Calculated properties

Task: estimate the r2SCAN meta-GGA result for the Y-Fe-Ni compound YFeNi4 (space group P-6m2).
Answer: imaginary part of the interband dielectric function at 0.5 eV 66, imaginary part of the interband dielectric function at 0.75 eV 63, imaginary part of the interband dielectric function at 1 eV 54, imaginary part of the interband dielectric function at 1.25 eV 43, imaginary part of the interband dielectric function at 1.5 eV 30 and imaginary part of the interband dielectric function at 2 eV 24